Dy$_3$Ga$_5$O$_{12}$ garnet by HSEsol → static relative permittivity 12.1; vs measured: static permittivity = 12.15 (ceramic, at 14.6 GHz)
CsCl-type TlBr [Pm-3m] by r²SCAN+rVV10 → ν$_{TO}$(Γ) 44.8 cm-1; vs measured: zone-centre TO phonon = 43 cm⁻¹ (table mostly at 300 K)